* orthorhombic Ir3 Mg1 Y3 Zn2 (space group Amm2, orthorhombic): SG4 (remark: doubtful: it includes the strain energy of another functional's geometry) ΔE$_f$ -0.59 eV per atom
* trigonal Ag1 F6 Pt1 (space group P$\bar{3}$1c, trigonal): MS-B86bl (remark: doubtful: it includes the strain energy of another functional's geometry) ΔE$_f$ -1.07 eV per atom
* La4Al3InSe8 (space group Cm): TM (remark: doubtful: it includes the strain energy of another functional's geometry) ΔE$_f$ -1.41 eV per atom
* Ta2MoFe (space group Fm-3m): DFT-PBEsol ΔE$_f$ -0.19 eV per atom
* triclinic Br2 Se2 Zr1 (space group P$\bar{1}$, triclinic): DFT-r2SCAN (remark: doubtful: it includes the strain energy of another functional's geometry) ΔE$_f$ -1.38 eV per atom
* tetragonal Cu8 Ge1 (space group I4/mmm, tetragonal): vdW-DF3-opt1 (remark: doubtful: it includes the strain energy of another functional's geometry) ΔE$_f$ 0.00 eV per atom
* tetragonal Au1 Ga1 Zr4 (space group P4/mcc, tetragonal): BEEF-vdW (remark: doubtful: it includes the strain energy of another functional's geometry) ΔE$_f$ -0.36 eV per atom
* Co2Al5 (space group P63/mmc): SOGGA ΔE$_f$ -0.46 eV per atom; vs experimental value: formation enthalpy -70 kcal/mol (hexagonal)